MnBi₂₅O₄₀ [C2] by r2SCAN+U → n(O 2p) per atom summed over filled states 5.0, centre of gravity of the occupied O 2p states with respect to the top of the valence band -2.82 eV
Na₂LiP₃O₉·4H₂O [P1̄] by r2SCAN meta-GGA → n(H 1s) per atom summed over filled states 0.4, centre of gravity of the occupied H 1s states with respect to the top of the valence band -6.10 eV, n(P 3p) per atom summed over filled states 1.2, centre of gravity of the occupied P 3p states with respect to the top of the valence band -5.31 eV, n(O 2p) per atom summed over filled states 5.0, centre of gravity of the occupied O 2p states with respect to the top of the valence band -2.72 eV
InGa2F9 [P321] by r2SCAN meta-GGA → n(In 5s) per atom summed over filled states 0.4, centre of gravity of the occupied In 5s states with respect to the top of the valence band -4.29 eV, n(In 5p) per atom summed over filled states 0.5, centre of gravity of the occupied In 5p states with respect to the top of the valence band -2.49 eV, n(Ga 4s) per atom summed over filled states 0.4, centre of gravity of the occupied Ga 4s states with respect to the top of the valence band -5.11 eV
In₂YTlCl₆ [P2₁/c] by r2SCAN+rVV10 → n(Tl 6s) per atom summed over filled states 1.9, centre of gravity of the occupied Tl 6s states with respect to the top of the valence band -3.76 eV, n(Tl 6p) per atom summed over filled states 0.7, n(Y 4d) per atom summed over filled states 1.6, n(In 5s) per atom summed over filled states 1.9, centre of gravity of the occupied In 5s states with respect to the top of the valence band -1.88 eV
RhBa₄SbO₈ [Cmmm] by r2SCAN meta-GGA → n(Sb 5p) per atom summed over filled states 1.0, centre of gravity of the occupied Sb 5p states with respect to the top of the valence band -6.09 eV, n(O 2p) per atom summed over filled states 5.2, centre of gravity of the occupied O 2p states with respect to the top of the valence band -3.12 eV
AuBaSeF [Cmme] by r2SCAN meta-GGA → n(F 2p) per atom summed over filled states 5.7, centre of gravity of the occupied F 2p states with respect to the top of the valence band -5.17 eV
CaLaTeSe [R3m] by r2SCAN+rVV10 → n(La 5d) per atom summed over filled states 2.2, n(La 4f) per atom summed over filled states 0.2, barycentre of the filled part of the La 4f band referenced to the Fermi energy -2.62 eV, n(Te 5s) per atom summed over filled states 1.7, barycentre of the filled part of the Te 5s band referenced to the Fermi energy -12.12 eV, n(Te 5p) per atom summed over filled states 4.8
Al₃In₂Ba₃ [P6₃/mmc] by r2SCAN meta-GGA → n(Ba 5p) per atom summed over filled states 5.9, barycentre of the filled part of the Ba 5p band referenced to the Fermi energy -14.07 eV, n(In 5s) per atom summed over filled states 1.4, barycentre of the filled part of the In 5s band referenced to the Fermi energy -5.09 eV, n(In 5p) per atom summed over filled states 2.8, barycentre of the filled part of the In 5p band referenced to the Fermi energy -1.67 eV
Sn₂Cr₃V₃ [R32] by r2SCAN meta-GGA → n(Sn 5p) per atom summed over filled states 3.3, barycentre of the filled part of the Sn 5p band referenced to the Fermi energy -3.65 eV
Cs3KCr2O8 [P-3m1] by r2SCAN meta-GGA → n(Cs 5p) per atom summed over filled states 5.9, centre of gravity of the occupied Cs 5p states with respect to the top of the valence band -6.01 eV, n(K 3p) per atom summed over filled states 6.0, centre of gravity of the occupied K 3p states with respect to the top of the valence band -11.13 eV, n(Cr 3d) per atom summed over filled states 3.9, centre of gravity of the occupied Cr 3d states with respect to the top of the valence band -3.13 eV
LaCoSn2Bi [P4/mmm] by r2SCAN+rVV10 → n(Bi 6p) per atom summed over filled states 3.4, barycentre of the filled part of the Bi 6p band referenced to the Fermi energy -2.27 eV
Cu₆LuO₈Br [Fm3̄m] by r2SCAN meta-GGA → n(Br 4p) per atom summed over filled states 5.7, barycentre of the filled part of the Br 4p band referenced to the Fermi energy -2.39 eV, n(O 2p) per atom summed over filled states 5.0, barycentre of the filled part of the O 2p band referenced to the Fermi energy -4.14 eV
GdCaO₂ [R3̄m] by r2SCAN meta-GGA → n(Gd 5d) per atom summed over filled states 1.7, barycentre of the filled part of the Gd 5d band referenced to the Fermi energy -3.89 eV, n(Gd 4f) per atom summed over filled states 7.1, barycentre of the filled part of the Gd 4f band referenced to the Fermi energy -5.76 eV, n(O 2p) per atom summed over filled states 5.1, barycentre of the filled part of the O 2p band referenced to the Fermi energy -5.85 eV
Pd₂Mg₃La [P6/mmm] by r2SCAN meta-GGA → n(La 5d) per atom summed over filled states 2.4, barycentre of the filled part of the La 5d band referenced to the Fermi energy -1.64 eV, n(La 4f) per atom summed over filled states 0.1, barycentre of the filled part of the La 4f band referenced to the Fermi energy -1.86 eV, n(Pd 4d) per atom summed over filled states 9.6, barycentre of the filled part of the Pd 4d band referenced to the Fermi energy -3.08 eV
In₄Pd₆Ba [P6̄m2] by r2SCAN meta-GGA → n(Ba 5p) per atom summed over filled states 5.9, barycentre of the filled part of the Ba 5p band referenced to the Fermi energy -13.48 eV, n(Pd 4d) per atom summed over filled states 9.4, barycentre of the filled part of the Pd 4d band referenced to the Fermi energy -2.83 eV, n(In 5s) per atom summed over filled states 1.2, barycentre of the filled part of the In 5s band referenced to the Fermi energy -5.69 eV
Pt₆Pd₅Sb [Immm] by r2SCAN meta-GGA → n(Sb 5p) per atom summed over filled states 3.0, barycentre of the filled part of the Sb 5p band referenced to the Fermi energy -5.54 eV